First-principles data

AuLaPdSn2 [P2_1/m, #11] by r²SCAN → interband ε2 (3 eV) 11, interband ε2 (5 eV) 7.3
La2Ag3Sn2 [C2/m] by r²SCAN → interband ε2 (0.5 eV) 35, interband ε2 (0.75 eV) 29, interband ε2 (1 eV) 28, interband ε2 (1.25 eV) 27, interband ε2 (1.5 eV) 21, interband ε2 (2 eV) 17
Ba4NSb2 [I4/mmm, #139] by r²SCAN+rVV10 → interband ε2 (3 eV) 6.6, interband ε2 (5 eV) 8.2
Cu3In [I4/mmm, #139] by r²SCAN → interband ε2 (3 eV) 11, interband ε2 (5 eV) 6.8
Al3GeRu4 [Pmmm, #47] by r²SCAN → interband ε2 (3 eV) 14, interband ε2 (5 eV) 6.4
Zn2Ga3Sn [Cmcm] by r²SCAN → interband ε2 (0.5 eV) 263, interband ε2 (0.75 eV) 173, interband ε2 (1 eV) 110, interband ε2 (1.25 eV) 75, interband ε2 (1.5 eV) 49, interband ε2 (2 eV) 22
MgRh2 [Cm, #8] by r²SCAN → interband ε2 (0.5 eV) 123, interband ε2 (0.75 eV) 77, interband ε2 (1 eV) 55, interband ε2 (1.25 eV) 42, interband ε2 (1.5 eV) 34, interband ε2 (2 eV) 25
CsCu4Se3 [P4/mmm, #123] by r²SCAN → interband ε2 (0.5 eV) 4.9, interband ε2 (0.75 eV) 2.3, interband ε2 (1 eV) 2.7, interband ε2 (1.25 eV) 1.6, interband ε2 (1.5 eV) 2.7, interband ε2 (2 eV) 1.4
CuMg2Zn3 [R-3m, #166] by r²SCAN → interband ε2 (0.5 eV) 33, interband ε2 (0.75 eV) 42, interband ε2 (1 eV) 60, interband ε2 (1.25 eV) 58, interband ε2 (1.5 eV) 40, interband ε2 (2 eV) 29
ScPd4Ga2Al [R-3m] by r²SCAN → interband ε2 (0.5 eV) 73, interband ε2 (0.75 eV) 25, interband ε2 (1 eV) 14, interband ε2 (1.25 eV) 12, interband ε2 (1.5 eV) 13, interband ε2 (2 eV) 12
Au2La4Pt5 [P2/m, #10] by r²SCAN → interband ε2 (0.5 eV) 55, interband ε2 (0.75 eV) 39, interband ε2 (1 eV) 27, interband ε2 (1.25 eV) 22, interband ε2 (1.5 eV) 17, interband ε2 (2 eV) 10
Bi4PdPtSr2 [Amm2, #38] by r²SCAN+rVV10 → interband ε2 (0.5 eV) 62, interband ε2 (0.75 eV) 42, interband ε2 (1 eV) 25, interband ε2 (1.25 eV) 21, interband ε2 (1.5 eV) 15, interband ε2 (2 eV) 12